{"compound": "BaB2O4", "space_group": "R3c", "system": "+1% uniaxial strain along [0001]", "method": "DFT-LDA", "calculated band gap [eV]": 4.64, "experiment": "unstrained BaB2O4 (β, R3c): band gap = 6.2 eV"}